Calculated properties

Within PBEsol, a V_Ge⁰ center (site 3 of 4) in monoclinic Ge2Si5 (Cm, no. 8) (42-atom simulation cell) is found to have an average outward displacement of the defect's nearest neighbors of -0.579 Å and a largest displacement of a host atom of 1.671 Å. Within PBE, AgCuCl2 (P3m1) (remark: without LO-TO splitting) is found to have an ω_max(Γ) of 238 1/cm. The (010) surface of PtNiCu2 (Cm) (5.3 Å film) was studied in BLYP, where its near-Fermi-level density of states (DOS, window half-width ≈ 0.2 eV) equals 0.997 states/eV per atom and its max. atomic spin moment ms equals 0.645 Bohr magnetons. Within PBEsol, hexagonal molybdenum mononitride (P63/mmc, no. 194) is found to have a near-Fermi-level density of states (DOS, window half-width ≈ 0.4 eV) of 0.415 states/eV per atom.